Calculations on coesite (SiO<sub>2</sub>) with optPBE-vdW yield a heat of formation of -2.93 eV atom⁻¹. As measured, SiO2 (C2/c) has a formation enthalpy of -906.6 kJ/mol (coesite, 298 K). With PBEsol, we obtain for LaMnSbO<sub>6</sub> (P312, no. 149) a heat of formation of -2.22 eV atom⁻¹. Calculations on Pt<sub>12</sub>CoNi<sub>2</sub> (I4/m, no. 87) with PBEsol yield a heat of formation of -0.03 eV atom⁻¹. With MS2, we obtain for a nanosheet of HfS<sub>2</sub>Cl<sub>2</sub> (C2/m, no. 12) (1L nanosheet) (remark: doubtful: it includes the strain energy of another functional's geometry) a heat of formation of -1.46 eV atom⁻¹. Calculations on ZrSiP<sub>2</sub> (Pm, no. 6) with PET-OMat-S (machine-learned potential) yield a heat of formation of -0.76 eV atom⁻¹. With HSE06, we obtain for LaYMg<sub>5</sub>Cd (P4/mmm, no. 123) a heat of formation of -0.17 eV atom⁻¹. With r2SCAN, we obtain for InSiO3 (P-31m) a heat of formation of -2.17 eV atom⁻¹. Calculations on Mg<sub>4</sub>ZnSSe<sub>4</sub> (P1, no. 1) with LDA (remark: doubtful: it includes the strain energy of another functional's geometry) yield a heat of formation of -1.17 eV atom⁻¹. With r2SCAN, we obtain for Ce<sub>2</sub>Pd<sub>2</sub>Cd (P4/mbm, no. 127) (remark: doubtful: it includes the strain energy of another functional's geometry) a heat of formation of -0.68 eV atom⁻¹. Calculations on a nanosheet of Hf<sub>2</sub>ZrNbS<sub>8</sub> (Pm, no. 6) (1L nanosheet) with HSE06+D3(BJ) (remark: doubtful: it includes the strain energy of another functional's geometry) yield a heat of formation of -1.52 eV atom⁻¹. With PET-MAD-S 1.6 (machine-learned potential), we obtain for Au<sub>4</sub>Ag<sub>4</sub>GaSn (C2, no. 5) a heat of formation of -0.04 eV atom⁻¹. With WC, we obtain for Sc<sub>3</sub>PdAl<sub>3</sub>Si<sub>2</sub> (P-62m, no. 189) (remark: doubtful: it includes the strain energy of another functional's geometry) a heat of formation of -0.84 eV atom⁻¹. Calculations on Ru<sub>3</sub>CuAl<sub>2</sub> (P-3m1, no. 164) with SevenNet-0 (machine-learned potential) yield a heat of formation of -0.26 eV atom⁻¹. Calculations on In2Ga4PAs5 (P3m1) with PBEsol yield a heat of formation of -0.25 eV atom⁻¹. Calculations on AgPb<sub>2</sub>ClBr<sub>4</sub> (C2/m, no. 12) with MACE-MPA-0+D3(BJ) (machine-learned potential) yield a heat of formation of -1.06 eV atom⁻¹. With r2SCAN+rVV10, we obtain for Fr<sub>2</sub>NiCl<sub>6</sub> (Fm-3m, no. 225) a heat of formation of -1.49 eV atom⁻¹.